Simulation summary

Within DFT-LDA, Zn substituting for Al (site 1 of 2) in Sc9Al3O2 (P-3m1) (1 in 6) (remark: doubtful: it includes the strain energy of another functional's geometry) is found to have a substitution energy of 0.4 eV. Within HSE06 hybrid DFT, silicon incorporated on the aluminum sublattice (13-fold site) in Al₁₆Pt₇Ti₆ (Fm-3m) (site fraction 1/16) is found to have a substitution energy of 1.3 eV. Within DFT (PBEsol), manganese incorporated on the molybdenum sublattice in Mo₂WTaN₄ (P-3m1) (site fraction 1/8) is found to have a substitution energy of 0.6 eV. Hf substituting for Zr in ZrTiPd2Cu2In2 (P-4m2) (1 in 4) was studied in MACE-MPA-0 (machine-learned potential), where its substitution energy equals 0.1 eV. Within DFT (PBEsol), Pd substituting for Cu (next to 4 Cu, 2 Fe and 8 Hf) in Hf4FeCu3 (Pmmm) (1 in 12) is found to have a substitution energy of -1.0 eV. Within PET-OMat-S+D3(BJ) (machine-learned potential), phosphorus incorporated on the sulfur sublattice (site 1 of 6) in TiZrHfS₆ (P3m1) (site fraction 1/24) is found to have a substitution energy of 2.7 eV. Sn substituting for Ta (site 2 of 2) in Ta3N5 (Cmcm) (1 in 18) was studied in r2SCAN+D3(BJ)-ATM (remark: doubtful: it includes the strain energy of another functional's geometry), where its substitution energy equals 6.0 eV. Within DFT (PBEsol), silicon incorporated on the germanium sublattice in IrMgSrGe₂ (I-4m2) (site fraction 1/10) is found to have a substitution energy of -0.1 eV. Within DFT (PBEsol), tin incorporated on the cobalt sublattice in cubic Laves phase Co₂Nb (site fraction 1/16) is found to have a substitution energy of 0.6 eV. Silver incorporated on the copper sublattice in stannite SnHgCu₂Te₄ (site fraction 1/8) was studied in PET-OMAD-S (machine-learned potential), where its substitution energy equals 0.1 eV. Within r2SCAN+SOC, lead incorporated on the antimony sublattice in Ca₅Sb₃ (P6₃/mcm) (site fraction 1/12) (remark: doubtful: it includes the strain energy of another functional's geometry) is found to have a substitution energy of 1.1 eV. Within DFT (PBEsol), niobium incorporated on the tungsten sublattice (next to 1 Ge and 9 Si) in ordered W₀.₇₅Mo₀.₂₅Ge₀.₂₅Si₁.₇₅ (Imm2) (site fraction 1/9) is found to have a substitution energy of -0.5 eV. Within r2SCAN+D3(BJ), antimony incorporated on the tellurium sublattice in Mg₂TeCl₂ (R-3m) (site fraction 1/7) is found to have a substitution energy of 1.9 eV. Lead incorporated on the germanium sublattice (site 1 of 2) in Ge₃Te₄ (R-3m) (site fraction 1/12) was studied in vdW-DF3-opt1 (remark: doubtful: it includes the strain energy of another functional's geometry), where its substitution energy equals -0.1 eV. Within HSE06 hybrid DFT, silicon incorporated on the carbon sublattice in Zr₃C₂S (P6₃/mmc) (site fraction 1/16) is found to have a substitution energy of 2.5 eV. Within r2SCAN meta-GGA, tin incorporated on the aluminum sublattice in Al₂Au₄ScCa (R-3m) (site fraction 1/8) is found to have a substitution energy of 0.4 eV.